Relaxed structures from a DFT study of Nb on Si's site at the C core of the basal 30° Shockley partial in SiC (P63mc)

They can include metastable forms and reference structures, such as a clean host or a free molecule. Learned potentials proposed many of the starting structures, and made any amorphous part.

The defect in the dipole's cell (C448NbSi447, net moment 1 μB), relaxed in r2SCAN:
896
Lattice="19.1785 -20.1684 -0.681 18.2296 20.1684 0.7312 0 0 12.3107" pbc="T T T"
Si 20.818 -2.2 0.128
C 15.385 -0.33 0.069
Si 11.819 0.284 0.056
C 17.268 -17.957 0.194
Si 20.832 -17.332 0.2
C 20.897 -5.353 0.239
Si 19.105 -4.729 0.224
C 19.053 -2.834 0.151
C 24.432 -2.8 0.183
Si 15.483 -2.219 0.18
Si 26.208 -2.137 0.196
C 15.552 -15.435 0.286
C 20.886 -15.441 0.253
Si 19.112 -14.809 0.262
C 19.141 -12.913 0.291
C 24.5 -12.922 0.319
Si 15.585 -12.288 0.323
Si 20.925 -12.289 0.293
C 15.593 -10.404 0.322
C 20.932 -10.398 0.303
Si 17.369 -9.772 0.301
Si 22.714 -9.761 0.326
C 17.361 -7.879 0.281
C 22.706 -7.86 0.318
Si 15.581 -7.259 0.294
Si 20.919 -7.244 0.283
C 15.559 -5.374 0.264
Si 13.778 -4.751 0.301
Si 24.473 -4.695 0.277
C 13.73 -2.857 0.256
C 13.806 -12.904 0.363
C 10.258 -10.392 0.424
C 26.288 -10.399 0.389
Si 12.037 -9.775 0.372
C 12.034 -7.893 0.351
Si 10.256 -7.284 0.41
Si 26.285 -7.21 0.394
C 10.253 -5.41 0.416
C 26.28 -5.298 0.359
Si 10.233 -2.326 0.416
C 10.222 -0.498 0.38
Si 28.071 -9.764 0.455
C 28.067 -7.853 0.479
Si 8.479 -4.798 0.505
Si 29.894 -4.697 0.544
C 31.672 -5.349 0.598
C 8.481 -2.932 0.565
C 29.938 -2.801 0.604
C 3.217 -2.846 0.668
Si 4.995 -2.222 0.655
Si 31.751 -2.191 0.69
C 5.063 -0.326 0.761
C 31.878 -0.297 0.837
Si 3.316 0.313 0.783
Si 8.632 0.273 0.779
Si 35.417 0.321 0.839
Si 30.141 0.344 0.91
C 3.423 2.204 0.881
C 8.831 2.148 1.033
C 30.201 2.242 1.025
Si 7.043 2.805 0.964
Si 33.738 2.845 0.962
C 7.085 4.698 1.009
Si 5.3 5.345 0.973
Si 7.111 7.866 1.048
Si 28.48 2.971 1.142
Si 10.704 5.317 1.144
Si 32.017 5.374 1.069
C 10.694 7.226 1.137
C 28.491 4.826 1.162
Si 26.71 5.419 1.24
C 26.709 7.296 1.23
Si 12.476 7.861 1.212
Si 28.488 7.903 1.171
C 12.466 9.759 1.219
Si 24.927 10.397 1.225
C 24.928 12.279 1.219
Si 12.472 12.925 1.25
C 24.999 2.252 1.314
C 12.5 4.69 1.264
C 23.183 4.752 1.321
Si 16.08 5.351 1.327
Si 21.406 5.372 1.341
C 16.054 7.247 1.284
C 21.385 7.264 1.309
Si 17.829 7.876 1.304
Si 23.155 7.895 1.283
C 17.818 9.765 1.293
C 23.15 9.774 1.265
Si 14.25 10.393 1.263
Si 19.597 10.398 1.292
C 14.253 12.293 1.283
C 19.602 12.291 1.299
Si 17.827 12.915 1.309
Si 23.157 12.906 1.269
C 17.85 14.804 1.34
C 23.172 14.789 1.3
Si 16.079 15.438 1.34
Si 21.408 15.429 1.338
Si 25.074 0.352 1.436
C 14.344 2.191 1.42
C 19.709 2.215 1.425
Si 12.527 2.789 1.356
Si 17.921 2.837 1.423
Si 23.225 2.864 1.37
C 17.868 4.726 1.357
C 16.129 17.334 1.401
Si 17.918 17.963 1.419
C 23.344 -0.298 1.523
Si 19.807 0.32 1.528
C 17.997 19.859 1.498
C 18.059 -0.322 1.563
Si 14.464 0.297 1.593
C 19.928 -17.959 1.725
Si 18.164 -17.328 1.741
C 16.393 -2.847 1.718
C 21.731 -2.823 1.69
Si 18.15 -2.21 1.676
Si 23.502 -2.181 1.686
C 12.694 -0.355 1.685
C 18.214 -15.439 1.795
Si 16.445 -14.805 1.824
Si 21.789 -14.812 1.802
C 21.817 -12.914 1.831
Si 18.251 -12.29 1.835
C 18.26 -10.402 1.838
Si 20.039 -9.768 1.838
C 14.698 -7.886 1.843
C 20.031 -7.872 1.823
Si 18.248 -7.253 1.813
C 18.226 -5.365 1.775
C 23.582 -5.334 1.818
Si 16.441 -4.74 1.784
Si 21.783 -4.718 1.772
C 27.206 -2.721 1.816
Si 12.835 -2.24 1.8
C 16.471 -12.913 1.854
Si 12.924 -12.277 1.912
Si 23.605 -12.291 1.855
C 12.929 -10.4 1.903
C 23.61 -10.395 1.872
Si 14.704 -9.774 1.864
Si 25.393 -9.757 1.918
C 25.388 -7.846 1.922
Si 12.918 -7.273 1.878
Si 23.597 -7.229 1.862
C 12.903 -5.392 1.86
Si 11.125 -4.782 1.949
Si 27.191 -4.653 1.904
Si 9.365 -9.777 1.971
C 9.362 -7.902 1.955
Si 7.587 -7.284 2.021
Si 28.965 -7.221 2.036
C 7.592 -5.412 2.047
C 11.092 -2.886 1.973
C 28.975 -5.316 2.052
Si 5.834 -4.755 2.107
Si 7.645 -2.258 2.135
Si 29.051 -2.159 2.144
Si 32.58 -4.721 2.161
C 5.863 -2.861 2.171
C 32.63 -2.825 2.228
Si 2.342 -2.21 2.218
Si 34.428 -2.201 2.267
C 7.742 -0.36 2.279
C 2.41 -0.314 2.298
Si 0.659 0.319 2.319
Si 5.983 0.292 2.314
Si 27.635 0.55 2.347
C 34.516 -0.306 2.366
Si 32.759 0.33 2.402
Si 4.335 2.826 2.442
C 29.273 -0.293 2.455
C 6.111 2.182 2.464
C 32.843 2.219 2.496
C 4.39 4.718 2.495
Si 9.78 2.74 2.647
Si 31.091 2.861 2.566
C 9.794 4.657 2.644
C 31.125 4.749 2.614
Si 8.001 5.316 2.573
C 8.008 7.227 2.592
C 27.62 2.368 2.705
Si 29.37 5.417 2.693
C 29.377 7.294 2.701
Si 9.794 7.857 2.663
C 9.787 9.761 2.685
Si 11.57 10.397 2.749
Si 25.852 2.917 2.824
C 25.828 4.79 2.797
Si 13.399 5.332 2.803
Si 24.055 5.396 2.844
C 13.378 7.235 2.764
C 18.722 7.255 2.849
C 24.044 7.28 2.82
Si 15.156 7.868 2.812
Si 20.495 7.883 2.845
Si 25.818 7.901 2.776
C 15.145 9.761 2.808
C 20.486 9.769 2.829
C 25.815 9.775 2.756
Si 16.926 10.395 2.829
Si 22.262 10.4 2.808
C 11.569 12.303 2.774
C 16.931 12.291 2.843
C 22.266 12.288 2.81
Si 15.152 12.916 2.831
Si 20.494 12.913 2.839
C 11.606 2.135 2.894
C 22.359 2.229 2.928
Si 15.244 2.825 2.946
Si 20.58 2.847 2.949
C 15.195 4.715 2.867
C 20.529 4.736 2.891
Si 18.748 5.361 2.888
C 15.176 14.808 2.863
C 20.514 14.8 2.87
Si 18.746 15.435 2.888
C 18.79 17.329 2.947
C 26.054 -0.247 2.989
Si 22.448 0.335 3.042
C 17.043 2.207 2.972
C 15.418 -0.336 3.12
C 20.703 -0.312 3.086
Si 17.159 0.311 3.081
C 19.053 -2.835 3.229
Si 15.5 -2.224 3.248
Si 20.816 -2.199 3.207
C 17.267 -17.956 3.271
Si 20.83 -17.331 3.278
C 20.885 -15.441 3.331
Si 19.111 -14.808 3.339
C 15.569 -5.38 3.339
C 20.897 -5.354 3.318
Si 19.106 -4.73 3.302
C 13.755 -2.874 3.32
C 24.448 -2.787 3.26
Si 26.236 -2.117 3.28
Si 11.792 0.245 3.27
C 15.552 -15.434 3.363
C 13.807 -12.905 3.44
C 19.14 -12.913 3.369
C 24.5 -12.922 3.396
Si 15.585 -12.29 3.4
Si 20.925 -12.289 3.371
C 15.594 -10.406 3.398
C 20.932 -10.398 3.381
Si 12.038 -9.78 3.449
Si 17.37 -9.773 3.378
Si 22.714 -9.763 3.404
C 12.035 -7.9 3.428
C 17.365 -7.881 3.358
C 22.706 -7.862 3.396
Si 15.586 -7.265 3.372
Si 20.919 -7.244 3.361
C 26.282 -5.298 3.435
Si 13.789 -4.764 3.375
Si 24.479 -4.689 3.354
C 10.257 -10.394 3.502
C 26.288 -10.401 3.466
Si 28.07 -9.764 3.532
Si 10.252 -7.299 3.483
Si 26.285 -7.209 3.47
C 10.246 -5.434 3.489
C 28.066 -7.852 3.556
Si 8.476 -4.801 3.582
Si 29.893 -4.699 3.627
C 8.473 -2.927 3.645
Si 10.233 -2.332 3.591
C 31.671 -5.349 3.676
C 3.21 -2.847 3.741
C 29.935 -2.802 3.694
Si 4.986 -2.224 3.727
Si 31.747 -2.187 3.775
C 5.048 -0.328 3.814
Si 3.306 0.312 3.847
C 31.858 -0.293 3.934
Si 8.582 0.259 3.863
Si 35.416 0.322 3.916
Si 30.101 0.352 4.005
C 3.419 2.203 3.959
Si 7.033 2.803 4.041
Si 33.737 2.846 4.039
C 10.216 -0.517 4.142
C 8.812 2.138 4.112
C 30.204 2.24 4.109
C 7.082 4.696 4.087
Si 5.298 5.344 4.051
Si 32.018 5.374 4.146
Si 7.111 7.863 4.125
Si 28.474 2.927 4.229
C 28.486 4.802 4.244
Si 10.703 5.3 4.21
C 10.692 7.215 4.21
Si 28.487 7.903 4.248
C 12.507 4.69 4.332
Si 26.712 5.413 4.318
C 26.71 7.292 4.308
Si 12.475 7.857 4.287
C 12.465 9.757 4.296
C 23.149 9.773 4.342
Si 14.249 10.392 4.341
Si 24.925 10.394 4.303
C 24.926 12.274 4.297
Si 12.472 12.925 4.327
Si 23.156 12.904 4.344
C 24.999 2.261 4.389
Si 12.542 2.795 4.42
Si 23.225 2.865 4.445
C 17.869 4.726 4.434
C 23.183 4.753 4.398
Si 16.081 5.351 4.404
Si 21.405 5.372 4.418
C 16.054 7.247 4.362
C 21.384 7.263 4.386
Si 17.83 7.876 4.382
Si 23.154 7.894 4.36
C 17.818 9.765 4.37
Si 19.597 10.398 4.37
C 14.253 12.293 4.361
C 19.602 12.291 4.377
Si 17.826 12.914 4.386
C 17.85 14.804 4.418
C 23.169 14.787 4.374
Si 16.079 15.438 4.417
Si 21.405 15.428 4.413
Si 25.113 0.369 4.497
C 14.363 2.191 4.489
C 19.71 2.215 4.503
Si 17.923 2.836 4.5
C 16.128 17.333 4.478
Si 17.916 17.963 4.496
C 18.057 -0.321 4.644
C 23.363 -0.289 4.585
Si 14.545 0.295 4.645
Si 19.806 0.32 4.608
C 17.993 19.859 4.575
C 12.853 -0.372 4.721
C 19.927 -17.959 4.803
Si 18.163 -17.329 4.82
Si 21.784 -4.716 4.849
C 16.395 -2.847 4.797
C 21.734 -2.82 4.766
Si 18.151 -2.21 4.755
Si 23.506 -2.174 4.759
C 18.214 -15.439 4.873
Si 16.445 -14.806 4.903
Si 21.788 -14.811 4.88
C 16.47 -12.913 4.932
C 21.817 -12.914 4.909
Si 18.251 -12.29 4.913
Si 23.606 -12.293 4.933
C 18.26 -10.403 4.917
C 23.61 -10.396 4.95
Si 14.709 -9.781 4.942
Si 20.039 -9.768 4.917
C 14.709 -7.898 4.92
C 20.031 -7.873 4.901
Si 18.249 -7.254 4.891
Si 23.598 -7.229 4.938
C 12.932 -5.428 4.934
C 18.227 -5.366 4.853
C 23.583 -5.334 4.893
Si 16.443 -4.741 4.862
C 27.197 -2.731 4.897
Si 12.88 -2.269 4.863
Si 12.925 -12.277 4.989
C 12.93 -10.401 4.981
Si 9.364 -9.78 5.05
Si 25.394 -9.758 4.995
C 9.362 -7.904 5.035
C 25.388 -7.846 4.999
Si 12.933 -7.294 4.955
Si 11.158 -4.85 5.008
Si 27.188 -4.657 4.982
C 11.174 -3.021 5.006
Si 7.586 -7.288 5.097
Si 28.965 -7.223 5.114
C 7.586 -5.417 5.12
C 28.973 -5.32 5.131
Si 5.826 -4.763 5.183
Si 32.582 -4.723 5.238
C 5.838 -2.875 5.245
Si 7.601 -2.261 5.194
Si 29.021 -2.147 5.223
C 32.635 -2.827 5.304
Si 2.34 -2.211 5.295
Si 34.431 -2.201 5.344
C 7.602 -0.366 5.288
C 2.41 -0.315 5.373
C 34.524 -0.306 5.443
Si 0.658 0.318 5.396
Si 5.916 0.296 5.378
C 29.161 -0.262 5.516
Si 32.771 0.331 5.472
C 6.098 2.183 5.542
Si 4.33 2.83 5.521
C 32.847 2.221 5.574
Si 31.095 2.863 5.641
C 4.388 4.72 5.573
Si 8.006 5.309 5.647
Si 9.806 2.731 5.709
C 9.8 4.649 5.717
C 31.127 4.751 5.691
C 8.01 7.223 5.67
Si 9.794 7.854 5.736
C 27.591 2.372 5.778
Si 29.371 5.419 5.763
C 13.378 7.235 5.84
C 29.378 7.295 5.776
C 9.787 9.759 5.761
C 25.815 9.773 5.834
Si 11.57 10.396 5.826
C 10.251 -0.529 5.895
Si 25.837 2.928 5.899
C 15.196 4.716 5.944
C 25.822 4.796 5.877
Si 13.401 5.333 5.877
Si 24.051 5.399 5.922
C 18.722 7.255 5.927
C 24.042 7.282 5.898
Si 15.157 7.868 5.889
Si 20.494 7.883 5.923
Si 25.817 7.9 5.853
C 15.145 9.761 5.885
C 20.486 9.769 5.907
Si 16.926 10.395 5.907
Si 22.262 10.399 5.886
C 11.569 12.303 5.852
C 16.931 12.291 5.92
C 22.266 12.287 5.887
Si 15.153 12.916 5.909
Si 20.494 12.912 5.916
C 15.178 14.807 5.941
C 20.513 14.799 5.947
C 25.948 -0.285 6.046
C 11.648 2.152 5.952
C 17.047 2.207 6.05
C 22.362 2.229 6.006
Si 15.249 2.826 6.02
Si 20.581 2.847 6.028
C 20.53 4.735 5.969
Si 18.748 5.361 5.966
Si 18.745 15.435 5.966
C 18.788 17.329 6.024
Si 22.459 0.335 6.112
Si 27.589 0.554 6.141
C 15.427 -0.333 6.212
C 20.71 -0.311 6.163
Si 11.886 0.259 6.172
Si 17.165 0.311 6.17
C 19.054 -2.834 6.309
C 24.432 -2.8 6.339
Si 15.505 -2.222 6.331
Si 20.819 -2.199 6.285
C 17.267 -17.957 6.35
Si 20.831 -17.331 6.357
C 15.551 -15.435 6.442
C 20.886 -15.441 6.409
Si 19.112 -14.808 6.417
C 19.141 -12.913 6.447
Si 20.925 -12.29 6.449
C 17.365 -7.882 6.437
Si 15.587 -7.265 6.449
Si 20.919 -7.244 6.438
C 15.57 -5.38 6.419
C 20.898 -5.353 6.395
Si 19.107 -4.729 6.381
Si 24.473 -4.695 6.433
C 13.761 -2.874 6.406
Si 26.208 -2.137 6.351
C 13.806 -12.905 6.519
C 24.503 -12.928 6.474
Si 15.585 -12.29 6.48
C 15.594 -10.407 6.478
C 20.933 -10.398 6.459
C 26.288 -10.402 6.543
Si 12.038 -9.78 6.528
Si 17.37 -9.774 6.456
Si 22.714 -9.762 6.481
C 12.036 -7.901 6.506
C 22.707 -7.861 6.473
Si 26.284 -7.21 6.549
C 26.28 -5.298 6.514
Si 13.791 -4.765 6.453
Si 10.261 -2.341 6.478
C 10.257 -10.395 6.581
Si 28.071 -9.765 6.61
C 28.066 -7.853 6.634
Si 10.254 -7.302 6.564
C 10.251 -5.439 6.561
Si 8.484 -4.804 6.641
Si 29.894 -4.697 6.7
C 8.494 -2.932 6.674
Si 8.658 0.212 6.732
C 31.672 -5.349 6.753
C 3.205 -2.85 6.82
C 29.939 -2.801 6.759
Si 4.979 -2.23 6.803
Si 31.752 -2.191 6.846
C 5.025 -0.333 6.893
Si 3.296 0.312 6.93
C 31.878 -0.297 6.993
Si 35.416 0.321 6.997
C 3.42 2.202 7.039
Si 30.141 0.344 7.066
Si 7.056 2.778 7.109
Si 33.737 2.845 7.118
Si 5.305 5.336 7.127
C 8.855 2.091 7.179
C 30.202 2.242 7.181
C 7.095 4.68 7.163
Si 32.017 5.374 7.225
Si 7.113 7.862 7.201
Si 28.48 2.971 7.297
C 28.491 4.826 7.318
Si 10.709 5.31 7.28
C 10.694 7.221 7.283
Si 28.488 7.902 7.327
C 12.508 4.696 7.408
Si 26.71 5.419 7.395
C 16.053 7.247 7.44
C 26.709 7.295 7.386
Si 12.477 7.859 7.363
Si 23.154 7.894 7.439
C 12.466 9.758 7.373
C 17.818 9.765 7.448
C 23.149 9.774 7.42
Si 14.25 10.392 7.418
Si 19.597 10.398 7.448
Si 24.926 10.395 7.382
C 14.253 12.293 7.438
C 24.927 12.276 7.377
Si 12.472 12.925 7.405
Si 23.156 12.901 7.423
C 24.999 2.252 7.47
Si 12.551 2.803 7.491
Si 23.224 2.864 7.526
C 17.867 4.726 7.513
C 23.183 4.752 7.477
Si 16.08 5.351 7.482
Si 21.405 5.372 7.497
C 21.384 7.263 7.464
Si 17.829 7.876 7.46
C 19.602 12.291 7.455
Si 17.827 12.914 7.464
C 17.85 14.804 7.496
C 23.167 14.782 7.452
Si 16.079 15.438 7.495
Si 21.403 15.426 7.491
Si 25.074 0.352 7.592
C 14.363 2.194 7.564
C 19.709 2.216 7.581
Si 17.922 2.837 7.579
C 16.128 17.334 7.557
Si 17.917 17.963 7.575
C 18.06 -0.321 7.726
C 23.343 -0.297 7.68
Si 14.502 0.299 7.713
Si 19.808 0.32 7.688
C 17.996 19.858 7.657
C 21.731 -2.822 7.847
Si 18.151 -2.209 7.836
Si 23.501 -2.181 7.843
C 12.758 -0.355 7.763
C 19.929 -17.96 7.881
Si 18.165 -17.329 7.898
C 18.226 -5.365 7.932
Si 16.442 -4.739 7.942
Si 21.782 -4.717 7.928
C 16.394 -2.845 7.88
Si 12.848 -2.245 7.928
C 18.215 -15.44 7.951
Si 16.446 -14.806 7.98
Si 21.792 -14.816 7.957
C 16.471 -12.913 8.01
C 21.82 -12.917 7.986
Si 18.252 -12.29 7.991
Si 23.607 -12.293 8.009
C 18.26 -10.402 7.995
C 23.61 -10.396 8.026
Si 14.705 -9.775 8.02
Si 20.039 -9.768 7.994
C 14.7 -7.888 7.998
C 20.031 -7.872 7.979
Si 12.921 -7.276 8.032
Si 18.248 -7.253 7.969
Si 23.597 -7.229 8.017
C 12.91 -5.398 8.01
C 23.582 -5.334 7.974
C 11.108 -2.907 8.046
C 27.206 -2.721 7.971
Si 12.924 -12.277 8.069
C 12.929 -10.4 8.06
Si 9.365 -9.777 8.129
Si 25.394 -9.758 8.072
C 9.363 -7.9 8.115
C 25.388 -7.846 8.077
Si 11.133 -4.792 8.069
Si 27.191 -4.653 8.059
Si 7.589 -7.28 8.175
Si 28.965 -7.222 8.191
C 7.594 -5.403 8.196
C 28.975 -5.316 8.207
Si 7.627 -2.298 8.225
C 7.669 -0.448 8.191
Si 5.826 -4.766 8.257
Si 32.58 -4.721 8.316
C 5.849 -2.882 8.312
Si 29.051 -2.159 8.299
C 32.63 -2.825 8.384
Si 2.344 -2.212 8.375
Si 34.428 -2.201 8.424
Si 5.97 0.274 8.414
C 2.416 -0.316 8.46
C 34.517 -0.306 8.524
Si 0.663 0.317 8.479
Si 27.635 0.55 8.502
C 29.273 -0.293 8.61
Si 32.759 0.329 8.559
C 6.133 2.166 8.619
Si 4.344 2.819 8.597
C 32.844 2.219 8.652
Si 31.091 2.861 8.722
C 4.396 4.712 8.65
Si 8.006 5.315 8.722
C 8.01 7.226 8.746
Si 9.83 2.76 8.785
C 9.805 4.669 8.786
C 31.125 4.749 8.77
Si 29.37 5.417 8.849
Si 9.795 7.855 8.814
C 9.788 9.759 8.838
C 27.62 2.368 8.86
C 13.377 7.236 8.919
C 29.377 7.294 8.858
Si 25.818 7.901 8.931
C 25.816 9.775 8.913
Si 11.57 10.396 8.903
C 11.569 12.303 8.929
C 11.655 2.168 9.029
Si 25.852 2.917 8.98
C 15.193 4.716 9.023
C 20.528 4.736 9.048
C 25.828 4.79 8.953
Si 13.399 5.335 8.957
Si 18.747 5.361 9.044
Si 24.055 5.396 8.999
C 18.721 7.255 9.005
C 24.044 7.28 8.975
Si 15.156 7.868 8.967
Si 20.494 7.883 9.001
C 15.145 9.761 8.963
C 20.486 9.769 8.985
Si 16.926 10.395 8.985
Si 22.262 10.4 8.964
C 16.931 12.291 8.998
C 22.266 12.287 8.966
Si 15.152 12.916 8.987
Si 20.494 12.912 8.995
C 15.177 14.808 9.019
C 20.514 14.799 9.027
Si 18.747 15.434 9.045
C 26.054 -0.247 9.145
C 17.041 2.207 9.128
C 22.358 2.229 9.084
Si 15.244 2.825 9.101
Si 20.578 2.847 9.106
C 18.791 17.329 9.104
C 20.701 -0.312 9.245
Si 17.148 0.311 9.243
Si 22.447 0.335 9.2
C 15.396 -0.329 9.283
Si 11.889 0.285 9.283
C 17.268 -17.957 9.427
Si 20.836 -17.335 9.432
C 19.051 -2.834 9.389
C 24.449 -2.787 9.415
Si 15.487 -2.219 9.406
Si 20.815 -2.199 9.365
Si 26.236 -2.117 9.435
C 15.552 -15.435 9.519
C 20.889 -15.444 9.486
Si 19.113 -14.81 9.495
C 19.142 -12.914 9.525
Si 20.926 -12.29 9.526
C 20.933 -10.399 9.536
Si 17.369 -9.772 9.534
C 17.362 -7.879 9.514
Si 15.582 -7.26 9.527
Si 20.918 -7.244 9.517
C 15.561 -5.374 9.495
C 20.896 -5.353 9.474
Si 13.78 -4.753 9.53
Si 19.105 -4.728 9.459
Si 24.479 -4.689 9.51
C 13.734 -2.859 9.478
C 10.325 -0.538 9.526
C 13.807 -12.905 9.596
C 24.499 -12.92 9.552
Si 15.585 -12.288 9.556
C 15.593 -10.404 9.555
C 26.288 -10.4 9.621
Si 12.037 -9.774 9.605
Si 22.714 -9.762 9.558
C 12.033 -7.891 9.584
C 22.706 -7.862 9.551
Si 10.254 -7.281 9.638
Si 26.285 -7.21 9.625
C 10.25 -5.404 9.637
C 26.283 -5.298 9.59
Si 10.25 -2.341 9.633
C 10.257 -10.391 9.659
Si 28.071 -9.764 9.687
C 28.067 -7.853 9.711
Si 8.476 -4.783 9.731
C 31.671 -5.349 9.831
Si 29.893 -4.699 9.782
C 8.47 -2.892 9.779
C 29.935 -2.803 9.849
C 3.219 -2.847 9.897
Si 5.002 -2.231 9.879
Si 31.746 -2.187 9.93
Nb 8.654 0.249 9.904
C 5.091 -0.333 9.967
Si 3.33 0.308 10.004
C 31.858 -0.293 10.089
Si 35.419 0.321 10.073
C 3.43 2.199 10.114
Si 30.101 0.352 10.161
Si 7.043 2.821 10.201
Si 33.738 2.846 10.195
C 7.084 4.708 10.241
Si 5.298 5.348 10.205
C 30.204 2.24 10.265
C 8.877 2.274 10.302
Si 32.018 5.374 10.302
Si 7.112 7.865 10.279
Si 28.474 2.927 10.384
C 28.486 4.802 10.4
Si 10.705 5.311 10.369
C 10.692 7.222 10.364
Si 12.476 7.858 10.443
Si 28.488 7.905 10.405
C 24.999 2.261 10.544
C 12.505 4.699 10.491
Si 26.713 5.414 10.473
C 16.052 7.247 10.518
C 21.384 7.264 10.542
C 26.71 7.294 10.464
Si 17.828 7.876 10.538
Si 23.154 7.895 10.516
C 12.466 9.758 10.452
C 17.818 9.765 10.526
C 23.15 9.775 10.498
Si 14.25 10.392 10.496
Si 19.597 10.398 10.526
Si 24.927 10.398 10.458
C 14.253 12.293 10.516
C 19.602 12.291 10.533
C 24.929 12.279 10.453
Si 12.472 12.925 10.483
Si 17.827 12.914 10.542
Si 23.157 12.903 10.501
C 23.171 14.785 10.532
C 14.357 2.196 10.648
Si 12.544 2.807 10.58
Si 23.225 2.865 10.601
C 17.865 4.725 10.591
C 23.183 4.753 10.553
Si 16.077 5.35 10.561
Si 21.405 5.373 10.574
C 17.851 14.804 10.574
Si 16.08 15.438 10.573
Si 21.408 15.428 10.569
C 16.13 17.333 10.634
C 23.364 -0.289 10.74
Si 25.113 0.37 10.652
C 19.705 2.215 10.66
Si 17.917 2.836 10.658
Si 17.919 17.963 10.653
C 17.998 19.858 10.734
C 18.043 -0.32 10.805
Si 14.501 0.3 10.812
Si 19.798 0.32 10.766
C 21.735 -2.82 10.921
Si 18.142 -2.209 10.913
Si 23.506 -2.174 10.915
C 12.773 -0.345 10.879
C 19.932 -17.961 10.958
Si 18.166 -17.33 10.975
C 18.215 -15.44 11.028
Si 21.79 -14.812 11.035
Si 18.246 -7.252 11.047
C 18.222 -5.363 11.009
C 23.583 -5.334 11.048
Si 16.435 -4.736 11.019
Si 21.784 -4.716 11.005
C 16.381 -2.841 10.957
Si 12.845 -2.238 11.02
Si 16.446 -14.806 11.058
C 16.471 -12.913 11.087
C 21.818 -12.914 11.064
Si 12.925 -12.275 11.145
Si 18.252 -12.29 11.068
Si 23.605 -12.29 11.089
C 12.929 -10.397 11.136
C 18.26 -10.402 11.072
C 23.61 -10.394 11.105
Si 14.705 -9.774 11.097
Si 20.038 -9.768 11.072
Si 25.394 -9.757 11.15
C 14.701 -7.887 11.075
C 20.029 -7.871 11.057
Si 12.923 -7.275 11.111
Si 23.598 -7.229 11.093
C 12.913 -5.4 11.091
Si 27.188 -4.657 11.137
C 27.197 -2.731 11.052
Si 9.367 -9.771 11.205
C 9.366 -7.89 11.191
C 25.388 -7.845 11.154
Si 11.139 -4.798 11.167
C 11.119 -2.934 11.167
Si 7.589 -7.278 11.252
Si 28.965 -7.223 11.269
C 7.594 -5.403 11.277
C 28.973 -5.32 11.286
Si 5.829 -4.761 11.339
Si 32.582 -4.723 11.393
C 5.85 -2.872 11.403
Si 7.622 -2.275 11.386
Si 29.021 -2.147 11.378
C 32.635 -2.827 11.459
Si 2.351 -2.211 11.452
Si 34.431 -2.201 11.499
C 2.431 -0.315 11.532
C 7.651 -0.411 11.598
C 34.524 -0.306 11.598
Si 0.669 0.317 11.553
Si 5.953 0.295 11.55
Si 32.771 0.331 11.627
C 29.161 -0.262 11.671
C 6.114 2.186 11.696
C 32.847 2.22 11.729
Si 4.336 2.829 11.675
C 4.391 4.719 11.728
Si 31.095 2.863 11.796
C 31.127 4.751 11.846
Si 8.005 5.324 11.809
C 8.008 7.232 11.826
C 27.591 2.372 11.933
Si 9.811 2.785 11.898
C 9.805 4.687 11.891
Si 29.372 5.42 11.918
C 29.378 7.296 11.932
Si 9.795 7.857 11.895
C 9.788 9.761 11.917
C 25.822 4.797 12.032
Si 13.396 5.332 12.041
C 13.375 7.235 11.999
Si 15.155 7.868 12.046
Si 25.819 7.903 12.008
C 15.144 9.761 12.041
C 25.817 9.778 11.989
Si 11.57 10.397 11.982
Si 22.262 10.4 12.042
C 11.569 12.303 12.007
C 22.267 12.288 12.044
C 11.631 2.171 12.112
Si 25.838 2.928 12.054
C 15.191 4.715 12.104
C 20.53 4.735 12.124
Si 18.748 5.361 12.121
Si 24.052 5.4 12.077
C 18.722 7.255 12.083
C 24.043 7.283 12.053
Si 20.495 7.884 12.078
C 20.486 9.769 12.062
Si 16.926 10.394 12.062
C 16.931 12.291 12.076
Si 15.153 12.916 12.065
Si 20.495 12.913 12.072
C 15.178 14.807 12.096
C 20.516 14.801 12.104
Si 18.748 15.435 12.122
C 25.948 -0.285 12.201
C 17.036 2.207 12.209
C 22.361 2.229 12.161
Si 15.238 2.824 12.184
Si 20.58 2.847 12.183
C 18.795 17.33 12.181
C 20.709 -0.312 12.316
Si 17.14 0.311 12.33
Si 22.458 0.335 12.266
Si 27.589 0.554 12.296
